Calculated properties

1. clean Ru(0001) vs. amorphous SiO2 with 4.1 OH/nm², initial uptake of (2,4-dimethylpentadienyl)(ethylcyclopentadienyl)ruthenium after the inhibitor trimethoxy(propyl)silane (100 Pa; a full layer wherever it stays), under 10 Pa of precursor: transition-state theory on optB88-vdW//r²SCAN+rVV10 (no better than guessing on published processes) (remark: r2SCAN+rVV10 missed its lab check on sticking probabilities; first steps on ideal surfaces, not a film's selectivity; one patch of a glass that a learned potential made; the limits are for a further step that takes 1 s or no time; the slab has a lower form; this approach missed its lab check on selectivity; uptake on Ru(0001) may be too high; uptake on SiO2 is rough) lower limit of log10 r_uptake(Ru(0001)) − log10 r_uptake(SiO2) at 150 °C -16.3, upper bound for the uptake rate on Ru(0001) relative to that on SiO2, as log10, at 150 °C -12.1